First-principles data

compound	symmetry	functional	density of states within about 0.4 eV of the Fermi energy [states/eV per atom]	highest Gamma-point phonon wavenumber of the calculated cell [1/cm]
CdGa2	I4_1/amd, No. 141	DFT-PBEsol	0.388	235.1